Q: What does r²SCAN give for a (103) slab of LaMgPtGe$_2$ in I$\bar{4}$m2, No. 119 (top layer Mg, then Ge)?
A: The work function is 3.48 eV.

Task: estimate the r²SCAN result for the (111) surface of SmTl in Pm-3m (ending in half a plane of Tl over Sm).
Answer: surface energy per unit area 0.93 J/m^2

Task: estimate the r²SCAN+rVV10 result for a (21$\bar{3}$0) slab of wurtzite zinc telluride in P6$_3$mc, No. 186 (top layer ZnTe, then ZnTe).
Answer: surface energy per unit area 0.40 J/m^2
Measurements on ZnTe (F-43m) find a surface energy of 0.56 J/m² ((110) face, fracture energy, fracture experiments).

Q: What does r²SCAN give for Cu on Ga's site next to O on As's site in zinc-blende GaAs in F-43m?
A: The lowest energy found relative to the nearest-neighbour configuration for defects 4.7 Å apart in charge state -1 is 0.65 eV.

Task: estimate the r²SCAN+rVV10 result for Au2SnS3 in Cmc21.
Answer: monolayer EA 4.24 eV, layer thickness z$_{max}$ − z$_{min}$ from atomic coordinates 4.18 Å, interlayer d-spacing of the bulk 5.75 Å and shortest interlayer contact distance d$_{min}$ 3.48 Å

Task: estimate the r²SCAN with HSE06 band edges result for interstitial H in PbUO2(SeO3)2 in Pmc21.
Answer: transition level ε(+1/0) measured from the VBM 1.89 eV and transition level ε(+1/0) measured down from the CBM 1.66 eV

Q: What does r²SCAN+rVV10 with HSE06 band edges give for K$_{\mathrm{Ba}}$ in Ba$_2$CaTe$_3$ in P$\bar{3}$m1, No. 164 (remark: further charges may be stable)?
A: The number of unpaired electrons (q = 0) is 1 and the number of unpaired electrons (q = -1) is 0.00.

Task: estimate the r²SCAN result for a (001) slab of ScAsS in Pnma, No. 62 (top layer Sc, then S, from the bulk band edges).
Answer: electron affinity 5.74 eV

Q: What does r²SCAN with HSE06 band edges give for As$_{\mathrm{Se}}$ in cubic ruthenium diselenide (in the growth that favours it most)?
A: The formation energy ΔE$_f$ with the Fermi level at the center of the bandgap is 1.06 eV.

Task: estimate the r²SCAN+rVV10 result for ε-indium monoselenide in P$\bar{6}$m2, No. 187.
Answer: average volume per atom 29.4 Å³ per atom

Task: estimate the r²SCAN+rVV10 with HSE06 band edges result for O on Bi's site in CaMg2Bi2 in P-3m1.
Answer: zero-phonon energy for electron capture at a centre of charge +1 0.59 eV, d$_{FC}$ (electron capture, initial charge state +1) 0.23 eV, average phonon energy ⟨ħω⟩ for electron trapping at a defect of charge +1 27 meV, lower bound to the Huang-Rhys S factor for electron capture at a centre in charge state +1 8.4, classical ΔE$_b$ for nonradiative electron capture at charge +1 0.14 eV and PL peak position for radiative electron capture by the +1 charge state 0.36 eV

Task: estimate the HSE06 result for S$_{\mathrm{O}}$ in ferroelectric orthorhombic zirconia (site 4a at 0.13 0.43 0.36).
Answer: transition level ε(+4/+2) measured from the VBM 1.53 eV, transition level ε(+4/+2) measured down from the CBM 3.98 eV, transition level ε(+2/0) measured from the VBM 2.01 eV, transition level ε(+2/0) measured down from the CBM 3.49 eV, transition level ε(0/-1) measured from the VBM 5.20 eV and transition level ε(0/-1) measured down from the CBM 0.30 eV